Crystal & Symmetry & Case & Functional & Remark & Result \\
\hline
tetragonal GaAlP2 & P-4m2 & ε_biax = -2% in the (001) plane & PBEsol on HSE06 bands with spin–orbit coupling & - & hole mobility at 300 K (mean over directions) 235.3 cm²/(V s); hole mobility at 300 K (in the strained plane, on average) 240.1 cm²/(V s); hole mobility at 300 K (normal to the strained plane) 225.7 cm²/(V s) \\
tetragonal GaYN2 & P-4m2 & - & PBEsol on HSE06 bands with spin–orbit coupling & - & hole mobility at 300 K (mean over directions) 38.94 cm²/(V s); hole mobility at 300 K (in the basal plane) 28.87 cm²/(V s); hole mobility at 300 K (along c) 59.08 cm²/(V s) \\
tetragonal Al2AsSb & P-4m2 & - & PBEsol on HSE06 bands with spin–orbit coupling & doubtful & hole mobility at 300 K (mean over directions) 482.7 cm²/(V s); hole mobility at 300 K (in the basal plane) 546.8 cm²/(V s); hole mobility at 300 K (along c) 354.5 cm²/(V s); hole mobility at 300 K (in the strained plane, on average) 546.8 cm²/(V s); hole mobility at 300 K (normal to the strained plane) 354.5 cm²/(V s) \\